Simulation summary

AM05 predicts that trigonal YAuTe$_{2}$ (P$\bar{3}$m1) (remark: without LO-TO splitting) has a top optical phonon of 172 cm-1. rev-vdW-DF2 predicts that monoclinic HfTiTa$_{2}$Si$_{8}$ (P2) has a calculated band gap of 0.0 eV. PBE0 gives trigonal SiP$_{2}$O$_{6}$F$_{2}$ (P$\bar{3}$) (-0.75% biaxial strain in the (0001) plane) a calculated band gap of 9.4 eV. DFT (PBEsol) gives Co2Pt5Ni3 (C2/m) (-0.8% biaxial strain in the (001) plane) a longest distance from Pt to its first shell of neighbours of 2.674 Å and a strain normal to the (001) plane of 0.756 %. PET-MAD-S 1.6 (machine-learned potential) gives hexagonal SrAgPb (P$\bar{6}$2m) (remark: doubtful: it relaxed to a cell whose proportions differ from the given one's by over 8%) an energy of formation of -0.4 eV/atom. hybrid DFT (HSE06) predicts that Y2BiO2 (I4/mmm) has an energy of formation of -2.9 eV/atom. DFT (PBEsol) predicts that monoclinic Y$_{3}$Sc$_{3}$P$_{2}$As$_{3}$Sb (Cm) has a volume of 22 Å³/atom. WC gives rhombohedral Ba$_{2}$CaB$_{6}$O$_{12}$ (R$\bar{3}$) a hole mass (harmonic mean over directions) of 2.592 m_e. SevenNet-0 (machine-learned potential) gives cubic HfZrIr$_{6}$B (F$\bar{4}$3m) (+3% biaxial strain in the (001) plane) a volume of 15 Å³/atom. hybrid DFT (HSE06) predicts that monoclinic Pb$_{3}$Sn$_{2}$CdTe$_{6}$ (C2/m) (at 1 GPa) has a calculated band gap of 0.3 eV. hybrid DFT (HSE06) predicts that orthorhombic Ga$_{4}$AlAs$_{2}$Sb$_{3}$ (Imm2) (+2% biaxial strain in the (100) plane) has a lattice constant a of 4.175 Å, a lattice constant b of 21.46 Å, a lattice constant c of 6.073 Å, a density of 5.012 g/cm³, a mean distance to the nearest neighbour of 2.552 Å and a shortest distance from As to its first shell of neighbours of 2.503 Å. rVV10 gives triclinic Ni$_{2}$BrCl$_{3}$ (P$\bar{1}$) (P-1 order with 43% unlike pairs) (remark: doubtful: it relaxed to a cell whose proportions differ from the given one's by over 8%) an energy of formation of -0.6 eV/atom.